{"formula": "Sr2Na4Se3S", "sg": "#8", "xc": "PBEsol+D3(BJ)", "directionally averaged hole effective mass (harmonic mean) [m_0]": 0.680}
{"formula": "Rh3Cu", "sg": "#139", "xc": "vdW-DF3-opt2", "DOS within ~0.4 eV of EF [states/eV per atom]": 1.488}
{"formula": "Mg2InN", "case": "slab model of the (11-20) surface, thickness ≈ 8 Å, indices referred to the ordered cell, Sc substituted for the outermost In", "xc": "DFT (PBEsol)", "remark": "doubtful", "DOS within ~0.2 eV of EF [states/eV per atom]": 0.408}
{"formula": "NbSi7N8O4", "sg": "P1", "case": "far pair", "xc": "DFT-LDA", "net spin magnetization integrated over the cell [μB]": 1.999, "largest atomic spin magnetic moment [μB]": 0.751}
{"formula": "Pd3Au4Cu", "sg": "C2/m", "case": "(010) surface, 4.0 Å film", "xc": "HISS", "DOS within ~0.2 eV of EF [states/eV per atom]": 0.409}
{"formula": "FePdNi2B2", "sg": "#42", "xc": "DFT (r2SCAN)", "cell length a [angstrom]": 4.384, "b [angstrom]": 7.370, "lattice parameter c [angstrom]": 7.161, "crystal density [g/cm^3]": 8.649, "mean nearest-neighbour distance [angstrom]": 2.172, "mean interatomic distance between iron and its 15 nearest neighbouring atoms [angstrom]": 2.549}
{"formula": "SrAu3Si2", "sg": "P-1", "case": "Ga substituting for Si (6-fold site), 1 in 8", "xc": "BLYP", "DOS within ~0.4 eV of EF [states/eV per atom]": 0.365}
{"formula": "Y3Cu3Sb4", "sg": "I-43d", "case": "As substituting for Sb, 1 in 16", "xc": "MACE-MPA-0 (machine-learned potential)", "substitution energy [eV]": -0.09}
{"formula": "Mo2Se3Te", "sg": "#10", "case": "2D slab, 3 layers thick", "xc": "HSE06+D3", "cleaving energy [J/m2]": 0.37}
{"formula": "CsNa5Bi2 (11-20) surface", "sg": "#156", "case": "5.4 Å thick film", "xc": "DFT (PBEsol)", "remark": "doubtful: the gap is so narrow that the bands may be crossed or inverted", "calculated E_gap [eV]": 0.12}
{"formula": "Ag2Sn", "sg": "#139", "xc": "r²SCAN+SOC", "remark": "doubtful", "average Fermi velocity [10⁵ m/s]": 9.794}
{"formula": "LaIrZn", "case": "(11-20) film, about 11 Å thick, with Co for the outermost Ir", "xc": "DFT (PBEsol)", "DOS within ~0.2 eV of EF [states/eV per atom]": 0.679}